PBE+D3(BJ) predicts that NbW3S8 (space group Pmm2) (-0.5% biaxial strain in the (010) plane) has a d_max from S to its first coordination shell of 2.446 Å and a strain perpendicular to the (010) plane of 0.134 %.